Computed values

diamond cubic Si, vacancy–F complex (Va$_{\mathrm{Si}}$–F$_{\mathrm{i}}$), in its lowest form at each charge by HSE -> relaxation volume in charge state 0 -5.4 Å3, biaxial strain coefficient of the defect formation energy ((001) plane, tensile positive), lowest value over all orientations, charge state 0 -21 meV/%, biaxial strain coefficient of the defect formation energy ((001) plane, tensile positive), highest value over all orientations, charge state 0 165 meV/%, strain sensitivity of the defect formation energy under [110] uniaxial tensile stress, signed minimum over orientations (q = 0) -35 meV/%, maximum ∂E$_{form}$/∂ε over orientations, uniaxial tension along [110] with lateral relaxation, charge state 0 187 meV/%